[r2SCAN+rVV10] monolayer AlInSe2Te in the α-In2Se3 structure (bottom to top: Se-Al-Te-In-Se), the polar form is the one with its fourfold metal below, uniform polarization reversal at fixed lattice, at the transition state (remark: not checked against measurements): shortest Al-Se bond distance (Al coordination number 6) = 2.50 Å, longest Al–Se contact around Al in 6-fold coordination = 2.61 Å, shortest Al-Te bond distance (Al coordination number 6) = 2.82 Å, longest Al–Te contact around Al in 6-fold coordination = 3.15 Å, shortest In-Se bond distance (In coordination number 4) = 2.61 Å, longest In–Se contact around In in 4-fold coordination = 2.65 Å